Calculated properties

Task: estimate the DFT (r2SCAN) result for an O atom (bonded to 3 In and 1 Zn; 2.49 Å from the defect) at an O vacancy holding one H (charge -1; as H on metal; the missing O was bonded to 4 In; nearest metals In at 1.9 Å, In at 2.1 Å, In at 2.3 Å, In at 2.6 Å and Zn at 3.1 Å) in amorphous In-Zn oxide (In:Zn = 1:1) (remark: not checked against measurements; a learned potential made the glass; it may ionize in a larger cell; metals trap two of the electrons, and in HSE06 such forms are almost never as stable as charge +1; without the cell's charged background, about 0.2 eV higher per unit of positive charge; with the core hole its sign may differ).
Answer: initial-state oxygen 1s core-electron binding energy minus its mean value in the film without defects 0.23 eV and initial-state ΔBE(O 1s) vs. the same atom without the defect 0.13 eV

Q: What does ωB97M-V//ωB97X-D3(BJ) give for dissociative electron capture by gaseous CH$_{2}$NH$_{2}$ to give NH$_{2}$CH + H⁻ (parent molecule: aminomethyl radical) (remark: not checked against measurements)?
A: The thermodynamic threshold energy at 0 K is 2.31 eV.